When the reaction [CH3S]* + HfCl4 → Cl* + [CH3S]HfCl3 at a full inhibitor layer of methanethiol (bound by MeSH → CH3S* + ½ H2; 6.1 per nm²), less one molecule per cell, on clean (111) surface of copper (1.48 nm² slab cell, gas phase at 10 Pa) is calculated with transition-state theory on r2SCAN+rVV10 (remark: not checked against measurements; no saddle was found; the products lie above the transition state; with estimated vibrations), the log10 of net reaction events per site per second at 150 °C, disregarding competing reactions is -10.7, the log10 of net reaction events per site per second at 250 °C, disregarding competing reactions is -5.2 and the log10 of net reaction events per site per second at 350 °C, disregarding competing reactions is -1.4.

When the reaction AlMe2(OiPr) → AlMe(OiPr)* + Me* (AlMe2(OiPr) = isopropoxodimethylaluminium) at a full inhibitor layer of acetic acid (bound by AcOH → C2H3O2* + ½ H2; 7.6 per nm²), less one molecule per cell, on clean (0001) surface of ruthenium (1.57 nm² slab cell, gas phase at 10 Pa) is calculated with transition-state theory on optB88-vdW//r2SCAN+rVV10 (remark: not checked against measurements; from a constrained structure, not a true saddle; the product can fall back, so it assumes a further step that takes 1 s; with estimated vibrations), the log10 of net reaction events per site per second at 150 °C, disregarding competing reactions is -3.1, the log10 of net reaction events per site per second at 250 °C, disregarding competing reactions is -3.0 and the log10 of net reaction events per site per second at 350 °C, disregarding competing reactions is -2.9.

When the reaction O-H* + MoO2Cl2 → O-MoO2Cl* + HCl at a full inhibitor layer of dichlorodimethylsilane (bound by SiMe2Cl2 + H* → SiC2H6Cl* + HCl; 3.6 per nm²) on amorphous Al2O3 with 7.2 OH per nm² (1.11 nm² cell, gas at 10 Pa) is calculated with transition-state theory on HSE06-D3(BJ)//r2SCAN+rVV10 (remark: not checked against measurements; one patch of a glass that a learned potential made; the slab has a lower form; with estimated vibrations), the log10 of net reaction events per site per second at 250 °C, disregarding competing reactions is -20.2, the log10 of net reaction events per site per second at 400 °C, disregarding competing reactions is -15.8 and the log10 of net reaction events per site per second at 550 °C, disregarding competing reactions is -12.9.

We ran transition-state theory on rev-vdW-DF2//r2SCAN+rVV10 on the reaction RuO4 → RuO4* (in which the surface's Si-N bond parts) at a full inhibitor layer of pivalic acid (bound by tBuCOOH + NH2* → C5H9O2* + NH3; 3.4 per nm²) on amorphous Si3N4 surface with 4.3 NH2 nm⁻² and 4.3 NH nm⁻² (1.16 nm² slab cell, gas phase at 10 Pa) (remark: not checked against measurements; a structure isn't fully relaxed; from a constrained structure, not a true saddle; its edge-sharing tetrahedra may be unusually reactive; its electronic state is in doubt; one patch of a glass that a learned potential made; other bonds change too; the final products' energy is unknown; the slab has a lower form; with estimated vibrations) and found that its log10 of net reaction events per site per second at 150 °C, disregarding competing reactions is -47.5, its log10 of net reaction events per site per second at 250 °C, disregarding competing reactions is -38.3 and its log10 of net reaction events per site per second at 350 °C, disregarding competing reactions is -32.0.

We ran transition-state theory on r2SCAN+rVV10 on the reaction Zr(NMe2)4 → C8H23N4Zr* + H* (by C-H scission; Zr(NMe2)4 = tetrakis(dimethylamido)zirconium) at a full inhibitor layer of butanethiol (bound by BuSH → C4H9* + S* + ½ H2; 2.7 per nm²) on clean (110) surface of tungsten (1.48 nm² slab cell, gas phase at 10 Pa) (remark: not checked against measurements; assumes that the H is carried off; with estimated vibrations) and found that its log10 of net reaction events per site per second at 150 °C, disregarding competing reactions is -4.1, its log10 of net reaction events per site per second at 250 °C, disregarding competing reactions is -4.7 and its log10 of net reaction events per site per second at 350 °C, disregarding competing reactions is -5.0.

We ran transition-state theory on HSE06-D3(BJ)//r2SCAN+rVV10 on the reaction MoOF5* + H2 → MoHF5(OH)* on amorphous HfO2 with 6.7 OH per nm², carrying the product of MoF6 → MoF5* + F* (with one of the surface's O pulled off it and onto the Mo in the product's settled form) (1.19 nm² cell, gas at 10 Pa) (remark: not checked against measurements; one patch of a glass that a learned potential made; the precursor's own reaction is doubtful; the product can fall back, so it assumes a further step that takes 1 s; with estimated vibrations) and found that its log10 of net reaction events per site per second at 150 °C, disregarding competing reactions is -22.8, its log10 of net reaction events per site per second at 250 °C, disregarding competing reactions is -20.4, its log10 of net reaction events per site per second at 350 °C, disregarding competing reactions is -18.7 and its log10 of net reaction events per site per second at 450 °C, disregarding competing reactions is -17.5.

We ran transition-state theory on optB88-vdW//r2SCAN+rVV10 on the reaction O-H* + MoO2Cl2 → O-MoO2Cl* + HCl at a full inhibitor layer of trimethoxy(phenyl)silane (bound by SiPh(OMe)3 + H* → SiC8H11O2* + CH4O; 2.1 per nm²) on amorphous SiO2 with 4.1×10¹⁴ OH/cm² (1.45 nm² slab cell, gas phase at 10 Pa) (remark: not checked against measurements; one patch of a glass that a learned potential made; the slab has a lower form; with estimated vibrations) and found that its log10 of net reaction events per site per second at 250 °C, disregarding competing reactions is 1.3, its log10 of net reaction events per site per second at 400 °C, disregarding competing reactions is 0.8 and its log10 of net reaction events per site per second at 550 °C, disregarding competing reactions is 0.5.

When the reaction Si-H* + MoO2Cl2 → Si-Cl* + MoHO2Cl at a full inhibitor layer of butylphosphonic acid (bound by BuPO3H2 + H* → PC4H10O3* + H2; 5.1 per nm²), less one molecule per cell, on H/Si(100)-(2×1) at one H per dimer atom (1.18 nm² slab cell, gas phase at 10 Pa) is calculated with transition-state theory on HSE06-D3(BJ)//r2SCAN+rVV10 (remark: not checked against measurements; from a constrained structure, not a true saddle; with estimated vibrations), the log10 of net reaction events per site per second at 250 °C, disregarding competing reactions is -5.3, the log10 of net reaction events per site per second at 400 °C, disregarding competing reactions is -4.2 and the log10 of net reaction events per site per second at 550 °C, disregarding competing reactions is -3.5.